DFT (r2SCAN) predicts that C1 Li1 O2 Ti2 in P63/mmc has an E_f of -2.13 eV/atom.
DFT (r2SCAN) predicts that TaW4 in I4/m has a shear elastic modulus of 137 GPa and a modulus of elasticity in tension of 355 GPa. Experiment gives Ta0.2W0.8 (alloy, Im-3m) a Young's modulus of 321 GPa (polycrystal, powder metallurgy, read from smoothed curve).
hybrid DFT (HSE06) gives BaHgO2 in P63/mcm an E_f of -1.53 eV/atom.
r2SCAN+rVV10 predicts that mitrofanovite Pt3Te4 in R-3m has a shear elastic modulus of 35 GPa and a modulus of elasticity in tension of 89 GPa.
r2SCAN+rVV10 gives the (111) face of Cs6 Ga12 Ge13 Sb5 Si4 in F-43m a surface energy of 0.60 J m-2.
r2SCAN+rVV10 predicts that V_O^{0} in Mn1 O8 Sn3 in Pmmm (O-rich) has a formation energy of 1.78 eV.
r2SCAN+U predicts that double perovskite Ba2MnMoO6 in Fm-3m has a shear elastic modulus of 68 GPa and a modulus of elasticity in tension of 175 GPa.
DFT (r2SCAN) gives Ga1 Si23 in Pm-3n (remark: with most of the surface rearranged) an elongation of the Wulff polyhedron of 1, a flatness of the equilibrium crystal shape of 1, an average surface energy γ_avg of the Wulff particle of 1.05 J m-2, a formation energy of a 5 nm nanoparticle of 0.310 eV/atom and a sphericity of the Wulff shape of 0.97.